First-principles data

At the DFT-PBE level, V(O) (q = 0) (site 4 of 8) in ordered Hf₀.₂₅Zr₀.₅Ti₀.₂₅O₂ (Pm, monoclinic) (24-atom cell, chemical potentials of the pure elements) shows an E_form of 4.42 eV.
According to SevenNet-0 (machine-learned potential), V(N) (q = 0) (next to 1 Ga and 3 In) in ordered In₀.₅Ga₀.₂₅Al₀.₂₅N (P2₁, monoclinic) (32-atom cell, chemical potentials of the pure elements) has an E_form of 1.59 eV.
At the optB86b-vdW level, V(Sb) (q = 0) (site 2 of 2) in ordered Sb₂Se₁.₅Te₁.₅ (P-1, triclinic) (30-atom cell, chemical potentials of the pure elements) (remark: doubtful: it includes the strain energy of another functional's geometry) shows an E_form of 1.42 eV.
At the PET-OMat-S (machine-learned potential) level, V(As) (q = 0) (next to 3 Ga and 1 In) in ordered In₀.₂₅Ga₀.₅Al₀.₂₅As (Pm, monoclinic) (32-atom cell, chemical potentials of the pure elements) shows an E_form of 2.29 eV.
According to DFT-PBEsol, Rhᵢ (q = 0) in delafossite CuRhO₂ (28-atom cell, chemical potentials of the pure elements) (remark: doubtful: it includes the strain energy of another functional's geometry) has an E_form of 2.78 eV.
At the DFT-PBEsol level, Mo(Ag) (q = 0) in Mo₃Ag (P2/m, monoclinic) (Mo-rich environment, 24 atoms per supercell) shows an E_form of 0.49 eV.
According to DFT (LDA), V(Mo) (q = 0) in ZrMoN₂ (P3m1, trigonal) (-0.5% biaxial epitaxial strain on (0001) (ordered-phase indexing), 36-atom simulation cell, elemental phases as reference) (remark: doubtful: it includes the strain energy of another functional's geometry) has an E_form of 0.95 eV.
At the SevenNet-0 (machine-learned potential) level, a neutral Ca vacancy in CaF2 (Fm-3m) (24-atom cell, F-rich) shows an E_form of 1.71 eV.
At the MACE-MPA-0 (machine-learned potential) level, a neutral O vacancy (next to 2 Ti) in BaTiO3 (Pm) (30-atom cell, from the pure elements) shows an E_form of 5.04 eV.
At the DFT-PBE level, a neutral Te-on-Hg antisite in HgZn2SeTe2 (P3m1) (24-atom cell, from the pure elements) (remark: doubtful: it includes the strain energy of another functional's geometry) shows an E_form of 2.05 eV.
According to DFT-r2SCAN, V(Co) (q = 0) in Co₂Ni₃Si₁₀ (C2/m, monoclinic) (45-atom cell, chemical potentials of the pure elements) (remark: doubtful: it includes the strain energy of another functional's geometry) has an E_form of 3.15 eV.
According to DFT-PBEsol, Cᵢ (q = 0) in Zn₂La (Fd-3m, cubic) (Zn-rich environment, 24 atoms per supercell) (remark: doubtful: it includes the strain energy of another functional's geometry) has an E_form of 1.96 eV.
At the DFT-r2SCAN level, V(Ge) (q = 0) (site 8 of 9) in ordered Sn₀.₂₅Ge₀.₇₅ (Cm, monoclinic) (Sn-rich environment, 24 atoms per supercell) (remark: doubtful: it includes the strain energy of another functional's geometry) shows an E_form of 2.45 eV.
According to DFT-r2SCAN, a neutral Ru vacancy in NbRuCuAl (Pmmm) (32-atom cell, from the pure elements) has an E_form of 1.91 eV.
At the DFT-r2SCAN level, V(Sb) (q = 0) in ordered Ga₀.₅Al₀.₅P₀.₅Sb₀.₅ (Cm, monoclinic) (-1.5% biaxial epitaxial strain on (10-10) (ordered-phase indexing), 36-atom simulation cell, elemental phases as reference) shows an E_form of 2.36 eV.
According to MACE-MPA-0 (machine-learned potential), V(Ge) (q = 0) (next to 2 Ge and 2 Si) in ordered Sn₀.₂₅Ge₀.₃₇₅Si₀.₃₇₅ (Pm, monoclinic) (32-atom cell, chemical potentials of the pure elements) has an E_form of 0.83 eV.
According to DFT-PBEsol, Liᵢ (q = 0) in ordered Al₀.₅Ga₀.₅P₀.₂₅Sb₀.₇₅ (Amm2, orthorhombic) (32-atom cell, chemical potentials of the pure elements) has an E_form of -0.23 eV.
According to SevenNet-0 (machine-learned potential), Fᵢ (q = 0) in rutile-type silicon dioxide (O-rich environment, 24 atoms per supercell) has an E_form of 3.84 eV.
At the DFT-PBEsol level, V(Mn) (q = 0) in manganese aluminum oxide spinel (28-atom cell, chemical potentials of the pure elements) shows an E_form of 3.55 eV.
According to PET-MAD-S 1.6 (machine-learned potential), Nb(Ru) (q = 0) (next to 1 Nb, 3 Ta and 4 Ti) in ordered TiTa₀.₅Nb₀.₅Ru₂ (R-3m, rhombohedral) (32-atom cell, chemical potentials of the pure elements) has an E_form of 0.58 eV.
According to PET-OMat-S (machine-learned potential), a neutral In vacancy (site 1 of 2) in ScInN2 (P2/m) (24-atom cell, from the pure elements) has an E_form of 4.24 eV.
According to optB88-vdW, V(Cu) (q = 0) in CuAl₃ (P-3m1, trigonal) (Cu-rich environment, 36 atoms per supercell) (remark: doubtful: it includes the strain energy of another functional's geometry) has an E_form of 0.48 eV.
According to DFT-r2SCAN, a neutral O vacancy in monoclinic NaOH (P21/m) (24-atom cell, from the pure elements) (remark: doubtful: it includes the strain energy of another functional's geometry) has an E_form of 3.80 eV.
At the DFT-PBE level, V(Pb) (q = 0) in PbPd₂As₂ (P4/nmm, tetragonal) (30-atom cell, chemical potentials of the pure elements) shows an E_form of 0.81 eV.